Computed values

Task: estimate the r2SCAN result for La4PdIn3 (P4/mmm).
Answer: real part of the dielectric constant at a wavelength of 633 nm -2.3 and dielectric loss factor ε″ at 633 nm wavelength 22

Q: What does r2SCAN give for SrAgGa2 (R-3m)?
A: The Bader volume averaged over Sr sites is 21.2 Å^3, the Bader volume averaged over Ag sites is 24.3 Å^3 and the Bader volume averaged over Ga sites is 25.2 Å^3.

Task: estimate the HSE06 result for SrCaAsI (R3m).
Answer: theoretical band-gap energy 2.15 eV

Q: What does r2SCAN+rVV10 give for Rb4AuOBr (I4mm)?
A: The ΔE_hull is 34 meV/atom, the E_coh is 2.74 eV per atom, the mass per unit volume is 4.24 g/cm3 and the ΔE_f with SOC is -1.079 eV per atom.

Task: estimate the r2SCAN+U result for BiFe(AsO4)2 (I-4m2).
Answer: first-neighbor distance r(As–O) 1.69 angstrom, first-neighbor distance r(Fe–O) 2.22 angstrom and first-neighbor distance r(Bi–O) 2.32 angstrom

Q: What does r2SCAN give for HfPt6Zn5 (Cmmm) (remark: metallic, and in good metals electrons carry most of the heat)?
A: The B/G is 2.68, the longitudinal sound velocity is 4.33 km s⁻¹, the transverse speed of sound is 2.16 km s⁻¹, the average speed of sound is 2.42 km s⁻¹, the θ_Debye is 294 K and the minimum lattice thermal conductivity κ_min is 0.80 W/(m K).

Q: What does r2SCAN give for Sc3Co2In (P4/mmm)?
A: The Im ε_inter at ħω = 0.5 eV is 33, the Im ε_inter at ħω = 0.75 eV is 26, the Im ε_inter at ħω = 1 eV is 20, the Im ε_inter at ħω = 1.25 eV is 13, the Im ε_inter at ħω = 1.5 eV is 14 and the Im ε_inter at ħω = 2 eV is 17.

Task: estimate the r2SCAN result for Ag4SF3 (P2/c).
Answer: Bader volume averaged over Ag sites 16.9 Å^3, Bader volume averaged over S sites 19.0 Å^3 and Bader volume averaged over F sites 11.8 Å^3

Q: What does r2SCAN give for Pd2MnIn (P4/mmm)?
A: The L* value is 75, the redness (a*) is -1, the colour coordinate b* is -3 and the chroma (C*_ab) is 3.

Q: What does r2SCAN+rVV10 give for HgIn2HfBr6 (P1)?
A: The E_f is -1.07 eV per atom.

Q: What does r2SCAN shifted to the HSE06 gap + SOC give for Ca3USc2P6 (C2/m)?
A: The RI (long-wavelength limit) is 3.48, the electronic part of the relative permittivity (ε_el) is 12.1, the RI at 589 nm is 4.12, the long-wavelength Δn is 0.319, the birefringence Δn at 589 nm is 0.433 and the photon energy hν at the 1 per micron onset of direct absorption is 1.37 eV.

Task: estimate the r2SCAN result for Sr2PdRhO6 (C2/m).
Answer: electric field gradient V_zz at Sr -5.70 ×10²¹ V/m², η_Q(Sr) 0.96, abs(C_Q) for Sr 42.1 MHz, highest Sr NQR frequency 6.46 MHz, electric field gradient V_zz at Rh -11.0 ×10²¹ V/m² and η_Q(Rh) 0.30